{"compound": "TaN", "space_group": "P-62m", "system": "+1.6% biaxial strain in the (0001) plane", "method": "r²SCAN", "remark": "without LO-TO splitting", "highest-frequency Γ mode without LO–TO splitting [cm^-1]": 655}
{"compound": "Ag3CuIn2", "space_group": "Pm", "system": "+1.5% shear strain between [001] and [010]", "method": "r²SCAN", "lowest optical-branch frequency at the BZ center (negative for an imaginary mode) [cm^-1]": 56.05}
{"compound": "tetragonal Hf2CN", "space_group": "P4/nmm, #129", "method": "LDA", "cell volume per atom [Å³/atom]": 11.6}
{"compound": "cubic Ag3Ge", "space_group": "Pm-3m, #221", "method": "vdW-DF3-opt2", "formation energy from the elements [eV per atom]": 0.09}
{"compound": "cubic Sn7C", "space_group": "P-43m, #215", "system": "+3% shear strain between [001] and [110]", "method": "HSE", "DOS near EF (about ±0.2 eV) [states/eV per atom]": 0.178, "total energy per atom referenced to zero strain [meV per atom]": 2.667, "τ_shear [GPa]": 0.996}
{"compound": "monoclinic SnGe2Se6", "space_group": "C2/m, #12", "system": "on the lattice of SnPt2Se6", "method": "rVV10", "lowest optical-branch frequency at the BZ center (negative for an imaginary mode) [cm^-1]": 50.95}
{"compound": "cubic VFeCoGe", "space_group": "F-43m, #216", "method": "GGA-PBEsol", "lowest optical-branch frequency at the BZ center (negative for an imaginary mode) [cm^-1]": 201.1}
{"compound": "2H-WSe2", "space_group": "P63/mmc", "system": "+1.2% shear strain between [11-20] and [1-100]", "method": "GFN1-xTB (tight binding)", "total energy per atom referenced to zero strain [meV per atom]": 0.673, "τ_shear [GPa]": 0.946}
{"compound": "tetragonal Sr4Zn", "space_group": "I4/m, #87", "method": "GGA-PBEsol", "lowest optical-branch frequency at the BZ center (negative for an imaginary mode) [cm^-1]": 50.59}
{"compound": "trigonal Mg3Cd2HgS6", "space_group": "P3m1, #156", "method": "GGA-PBEsol", "Debye temperature (elastic) [K]": 239.6}
{"compound": "monoclinic indium germanate", "system": "+3.6% shear strain between [100] and [010]", "method": "MACE-MPA-0 (machine-learned potential)", "lowest optical-branch frequency at the BZ center (negative for an imaginary mode) [cm^-1]": -35.52}
{"compound": "rhombohedral AsSeBr", "space_group": "R3m, #160", "method": "rev-vdW-DF2", "cell volume per atom [Å³/atom]": 26.2}